DFT results

According to r²SCAN+rVV10, RuO4 adsorbed on bare rutile-phase SnO2(110) (undissociated, 0.78 molecules/nm²) has a shortest O_ads–Sn_surf bond distance of 2.29 Å and a largest change in Ru-O bond length on adsorption of 0.044 Å.